compound, space group, theory, volume [Å³ per atom]
C12H24N2O2, P21/c, r2SCAN+rVV10, 7.3
CaMn4Sn6, I-42m, r2SCAN meta-GGA, 22.2
ZnInSnS4, Imma, r2SCAN meta-GGA, 22.1
TlFeF3, Cmmm, r2SCAN+U, 14.6
BaPd6As2, P4/mmm, r2SCAN meta-GGA, 19.1
Hf2Pt9Bi, P4/mmm, r2SCAN meta-GGA, 16.6
Ti4SiC2Sb, P-6m2, r2SCAN meta-GGA, 13.9
Ac3TaO7, Cmcm, r2SCAN meta-GGA, 16.3
K2UTiTe4, P2/m, r2SCAN+rVV10, 33.3
Y4PtS2, Cmcm, r2SCAN meta-GGA, 23.8
Nd2NF3, C2/m, r2SCAN meta-GGA, 15.6
K5BaNbP4, Cc, r2SCAN+rVV10, 31.9